Zr3Ti3V2C4N4 [P2/m] by LDA (remark: doubtful: it includes the strain energy of another functional's geometry) -> energy of mixing from Ti3VC2N2 and Zr3VC2N2 in the R-3m structure 57.56 meV/atom